Simulation summary

When a self-supporting (011)-cut sheet of orthorhombic HfO2 (polar space group Pmn2_1, No. 31) made up of 5 layers of cations (indexed on a 3.4 × 5.1 × 3.8 Å cell, with 2 H2O taken up on each face per 43 Å² cell, faces named by its polarization as cut) is calculated with r2SCAN+rVV10 (remark: not checked against measurements; the film left that phase as it relaxed, and what it became depends on the search), the mean M–(μ_3-O) bond distance on the face with negative bound charge is 2.12 Å, the ⟨q_Bader⟩ of O bound to 3 cations at the P− face is -1.32 e, the mean M–(μ_4-O) bond distance on the face with negative bound charge is 2.17 Å, the ⟨q_Bader⟩ of O bound to 4 cations at the P− face is -1.35 e, the average cation–OH bond length for 1-fold coordinated OH on the negative polar surface is 2.08 Å and the average QTAIM charge of OH with 1 cation neighbor at the surface with negative polarization charge is -0.69 e.